With r2SCAN+rVV10, we obtain for an isolated Cu adatom on Ir(111) a distance to the nearest Ir atom (at the easiest hop's saddle) of 2.42 Å, a height above the clean surface's outermost atom (at the easiest hop's saddle) of 1.97 Å, a Bader charge (at the easiest hop's saddle) of 0.30 e and a magnitude of its Hirshfeld spin moment (at the easiest hop's saddle) of 0.00 μB.